Calculated properties

We ran r²SCAN+rVV10 on Ga3ZnSb4 (space group I-42m, #121) and found that its formation energy is -0.1 eV/atom.
When Ca4Sr2Ba3 (space group C2/m, #12) is calculated with r²SCAN, the μ_0M_s is 0.025 T and the P(EF) is 0.0 %.
We ran r²SCAN on Nb6NiRu (space group Pm-3) and found that its Bader partial charge averaged over Nb sites is 0.50 e, its Bader partial charge averaged over Ni sites is -1.21 e and its Bader partial charge averaged over Ru sites is -1.79 e.
We ran r²SCAN+rVV10 shifted to the HSE06 gap on CdSr2SbP (space group Cmc2_1, #36) and found that its static refractive index n(0) is 3.05, its high-frequency dielectric constant is 9.31, its refractive index at 589 nm is 3.59, its long-wavelength refractive-index anisotropy is 0.088, its refractive-index anisotropy at 589 nm is 0.118 and its energy at which direct absorption first reaches 1 per micrometre is 1.37 eV.
When 6H-perovskite Ir2FeBa3O9 is calculated with r²SCAN+U, the m(Fe) is 3.93 μB and the m(Ir) is 0.71 μB.
When Ni4Sc3Ge4 (space group Immm, #71) is calculated with r²SCAN, the per-atom electron population of the occupied Ge(4p) states is 3.2 and the centre of gravity of the occupied Ge 4p states with respect to the Fermi energy is -3.56 eV.
When IrRhCaAs2 (space group I-4m2, #119) is calculated with r²SCAN, the formation energy is -0.7 eV/atom.
We ran r²SCAN on SnAuTi2 (space group I4/mmm, #139) and found that its formation energy is -0.5 eV/atom.
When ordered Hf0.5Ti0.5CuGe2 (space group P4mm, #99) is calculated with r²SCAN (remark: metallic, and in good metals electrons carry most of the heat), the electronic heat conductivity λe at room temperature by the Wiedemann–Franz–Lorenz law is 26 W m-1 K-1, the bulk modulus divided by modulus of rigidity is 1.68, the longitudinal wave velocity is 5.17 km/s, the transverse acoustic velocity is 2.98 km/s, the average sound velocity is 3.31 km/s, the θD is 395 K and the minimum lattice thermal conductivity is 1.0 W m-1 K-1.
We ran r²SCAN shifted to the HSE06 gap on Ag3AsS4 (space group I-42m, #121) and found that its static refractive index n(0) is 2.70, its high-frequency dielectric constant is 7.28, its refractive index at 589 nm is 3.15, its long-wavelength refractive-index anisotropy is 0.032, its refractive-index anisotropy at 589 nm is 0.095 and its energy at which direct absorption first reaches 1 per micrometre is 1.54 eV.
We ran r²SCAN on CuPt4PdFe2 (space group P4mm, #99) and found that its Cu NQCC (absolute value) is 3.43 MHz and its Cu NQR frequency ν_NQR (highest line) is 1.72 MHz.
We ran r²SCAN on BiPd6Se (space group R-3m, #166) and found that its volume-normalized absorption cross section of a small nanosphere in water (400–700 nm) is 16 μm²/μm³ and its volume-normalized absorption cross section of a small nanosphere in water (700–1350 nm) is 5.8 μm²/μm³.
When LaAgC2O6 (space group C2/c, #15) is calculated with r²SCAN, the E_above_hull is 34 meV/atom, the cohesive energy (E_coh) is 5.85 eV/atom and the crystal density is 4.44 g/cm^3.
When AlCu3Pd4 (space group I4/mmm, #139) is calculated with r²SCAN, the formation energy is -0.4 eV/atom.
We ran r²SCAN on Sn2Rh4NiLa (space group R-3m, #166) and found that its density of states at the Fermi energy is 0.65 per eV per atom.
When ScLa2Rb3Te6 (space group C2/m, #12) is calculated with r²SCAN+rVV10, the per-atom electron population of the occupied Rb(4p) states is 6.0, the occupied Rb 4p band centre relative to the VBM is -11.00 eV, the per-atom electron population of the occupied La(5d) states is 1.8, the per-atom electron population of the occupied La(4f) states is 0.2, the occupied La 4f band centre relative to the VBM is -0.82 eV and the per-atom electron population of the occupied Sc(3d) states is 1.6.
When Mn2Te2S (space group R-3m, #166) is calculated with HSE, the calculated energy gap is 0.0 eV.
When PdCl5 (space group P-1, #2) is calculated with r²SCAN+rVV10, the effective mass mn* for electrons 6° away from [1−10] is 1.6 m_0, the electron mass 17° off the c-axis is 3.1 m_0 and the effective mass mn* for electrons 33° away from [111] is 4.8 m_0.
When Zn3Pd12W (space group P4/mmm, #123) is calculated with r²SCAN, the volume is 15 Å³/atom.
We ran r²SCAN on V2BaSiO8 (space group P-3, #147) and found that its electron effective mass m* is 6.40 m_0.
We ran r²SCAN on Ga5ZnAg6 (space group C2/m, #12) and found that its energy width ΔE of the hyperbolic window is 0.00 eV and its mean imaginary part of the interband dielectric function from 800 to 2500 nm is 46.
When Ca3Au2In9 (space group Immm) is calculated with r²SCAN, the volume is 25 Å³/atom.
When CuBaSbSe3 (space group P2_1/m, #11) is calculated with r²SCAN+rVV10, the bulk modulus divided by modulus of rigidity is 1.81, the longitudinal wave velocity is 3.74 km/s, the transverse acoustic velocity is 2.11 km/s, the average sound velocity is 2.35 km/s, the θD is 234 K and the minimum lattice thermal conductivity is 0.49 W m-1 K-1.
We ran r²SCAN on Zn5Rh6Ge (space group Cmmm, #65) and found that its L* (CIELAB colour) is 76, its colour parameter a* is -2, its CIELAB b* is 0.00 and its CIELAB chroma C* is 2.